According to LAK with a full core hole on r2SCAN geometries, an O atom (neighbours Ga at 1.86 Å (which has 4 O), Ga at 1.93 Å (4 O), Ga at 1.97 Å (4 O); 1.86 Å from the defect) at an O vacancy (charge +2; the missing O was bonded to 2 Ga and 1 Zn; nearest metals Ga at 2.0 Å, Ga at 2.4 Å, Zn at 2.7 Å, Ga at 3.5 Å and Ga at 3.7 Å) in amorphous Ga-Zn-O with Ga:Zn = 1:1 (remark: such values missed their lab check; a learned potential made the glass) has an O K-edge XAS onset shift vs. the same atom in the defect-free structure of -0.58 eV and an O K-edge XAS spectral centroid relative to that of the same atom in the absence of the defect of -0.04 eV.